First-principles data

We ran PBEsol on a (100) slab of intermetallic Fe5Rh (C2/m) (film thickness 8.6 Å) and found that its WF is 4.06 eV. We ran MS-PBEl on Ca substituting for Cu in stannite Cu2CdSnS4 (I-42m) (1 in 8) (remark: doubtful: it includes the strain energy of another functional's geometry) and found that its ΔE_sub is -2.28 eV.